Compound; Case; Method; Remark; Electron affinity (EA) [eV]
CdBr2; 2D form, bilayer, one layer rotated by 180°, Br directly above Br; LDA; -; 4.2
ZrSeHI; 2D form, 2L, parallel, top-layer Se over bottom-layer Zr; vdW-DF-cx; doubtful; 2.7
PbAt2; 2D form, bilayer, one layer rotated by 180°, At directly above At; HSE06; -; 3.7
NbS2H; 2D form, bilayer, one layer rotated by 180°, S directly above S; r²SCAN+D3(BJ); -; 4.3
WSTe; 2D form, 2L, parallel, top-layer S over bottom-layer W; LDA; doubtful; 3.3
GaTeSiAs; 2D form, 180°-twisted bilayer, Te-on-As stacking; HSE12; doubtful; 4.4
Pb2Bi2S5; 2D form, 2L, parallel, top-layer S over bottom-layer Bi; rev-vdW-DF2; -; 5.5
Ca2In2S5; 2D form, bilayer, parallel stacking, S over S; r²SCAN+D3(BJ); -; 4.6
PbZnSeTe; 2D form, 180°-twisted bilayer, Se-on-Te stacking; r²SCAN+D3(BJ); doubtful; 4.2
Po3Bi2; 2D form, untwisted bilayer, Po over a subsurface Po site of the other layer; LDA; -; 4.8
CrSCl; sheet, two layers, turned 180°, Cl over Cr; r²SCAN+rVV10+SOC; doubtful; 5.7
LuOBr; 2D form, 2L, parallel, top-layer Br over bottom-layer O; r²SCAN+D4; -; 3.2
ordered AgBr0.5I0.5; 2D form, 180°-twisted bilayer, I-on-Ag stacking; rev-vdW-DF2; doubtful; 5.1
Te2As2S; sheet, two layers, turned 180°, Te over S; r²SCAN+rVV10; -; 3.9
LaFI2; 2D form, 180°-twisted bilayer, I-on-La stacking; HSE06+D3; -; 3.3
Sc2Se3; sheet, two layers, turned 180°, Se over a deeper Se; HSE06+D3; -; 4.6
CaMgSbI; 2D form, 180°-twisted bilayer, I-on-Ca stacking; HSEsol; -; 3.6
Ga2TeSe; sheet, two layers, parallel, Se over a hollow; HSEsol; doubtful; 3.6
VSe2H; sheet; HISS; -; 4.0
SiS2; sheet, two layers, parallel, S over S; PBEsol+D3(BJ); -; 5.1
NiO2; 2D form, bilayer, one layer rotated by 180°, O directly above O; HISS; -; 6.9
ordered In0.5Ga0.5Se; 2D form, bilayer, 180° twist, Se above a hollow site; HSE06+D3(BJ); doubtful; 3.9
Po2Bi2S; sheet, two layers, turned 180°, Po over Po; r²SCAN+D4; -; 4.3
CaTlSCl; sheet, two layers, parallel, Tl over Cl; LAK; doubtful; 6.2
ordered Ga0.5Al0.5Se0.5S0.5; 2D form, bilayer, parallel stacking, Se over Se; LDA; doubtful; 3.7
GeSb2Se4; 2D form; MS2; doubtful; 5.5
SrH2S2; 2D form, 2L, parallel, top-layer H over bottom-layer Sr; r²SCAN+rVV10; -; 1.3
Sb2SSe2; 2D form, bilayer, one layer rotated by 180°, Se directly above Se; HSE06+D3; -; 4.8
SnHgSe2; 2D form, 180°-twisted bilayer, Se-on-Sn stacking; HSE06+D3(BJ); doubtful; 4.1
Sb2S2Te; sheet, two layers, parallel, S over S; r²SCAN+D3(BJ); -; 4.8
GeP; 2D form, bilayer, parallel stacking, P over P; HSE06+D3; -; 4.2
In2SeS; sheet, two layers, turned 180°, S over Se; rev-vdW-DF2; doubtful; 4.7